Calculated properties

Zr<sub>2</sub>TaNb<sub>2</sub>Mn<sub>6</sub>Fe<sub>2</sub>Al<sub>2</sub> in I-4 by r2SCAN → bulk modulus K 105 GPa
titanium tantalum nitride (Ti<sub>2</sub>Ta<sub>2</sub>N<sub>3</sub>) in R-3m by r2SCAN → bulk modulus K 294 GPa
ruthenium oxide (RuO<sub>2</sub>) in Pa-3 by r2SCAN → bulk modulus K 267 GPa; vs measured: bulk modulus 399 GPa (cubic Pa-3)
Li<sub>3</sub>BP<sub>2</sub>O<sub>8</sub> in C2/c by r2SCAN → bulk modulus K 66 GPa
Y5Fe2Ni in P3m1 by r2SCAN → bulk modulus K 50 GPa
titanium tantalum boride (TiTa<sub>4</sub>B<sub>6</sub>) in Cmmm by r2SCAN → bulk modulus K 292 GPa
SiB<sub>2</sub>CS<sub>2</sub> in R-3m by r²SCAN+rVV10 → bulk modulus K 73 GPa
Ca-Ni-Pd compound CaNiPd<sub>4</sub> in P-6m2 by r2SCAN → bulk modulus K 123 GPa
osmium hafnium silicide (Os<sub>2</sub>HfSi) in Fm-3m by r²SCAN+rVV10 → bulk modulus K 279 GPa
iron titanium oxide (Fe<sub>2</sub>Ti<sub>2</sub>O<sub>7</sub>) in Cm by r²SCAN+U → bulk modulus K 85 GPa
gallium vanadium oxide (GaV<sub>3</sub>O<sub>8</sub>) in Cm by r²SCAN+U → bulk modulus K 149 GPa
CaMg2Pd in Cmcm by r2SCAN → bulk modulus K 46 GPa
zinc manganese oxide (ZnMn<sub>4</sub>O<sub>5</sub>) in P6<sub>3</sub>mc by r²SCAN+U → bulk modulus K 123 GPa
Hf-Ti-Mn-Al compound HfTiMn<sub>3</sub>Al in R3m by r2SCAN → bulk modulus K 79 GPa
LuCo3Cr4O12 in Im-3 by r2SCAN → bulk modulus K 230 GPa
PbGe<sub>3</sub>Se<sub>4</sub> in Pm-3m by r²SCAN+rVV10 → bulk modulus K 61 GPa
technetium nickel boride (TcNi<sub>2</sub>B<sub>2</sub>) in Pmmm by r2SCAN → bulk modulus K 294 GPa
lithium cobalt oxide (Li<sub>2</sub>CoO<sub>2</sub>) in I4<sub>1</sub>/acd by r²SCAN+U → bulk modulus K 93 GPa
MnIrBe2 in Fm-3m by r2SCAN → bulk modulus K 188 GPa
Fe-Co-Pt compound Fe<sub>3</sub>Co<sub>3</sub>Pt<sub>2</sub> in Amm2 by r2SCAN → bulk modulus K 206 GPa
NiAs-type RhBi by r2SCAN → bulk modulus K 128 GPa
cesium potassium barium antimonide (Cs<sub>3</sub>K<sub>7</sub>BaSb<sub>4</sub>) in R3m by r2SCAN → bulk modulus K 15 GPa
Co-Cu-Be compound CoCuBe in P4/mmm by PBEsol → bulk modulus K 189 GPa
L10 FePd by r2SCAN → bulk modulus K 179 GPa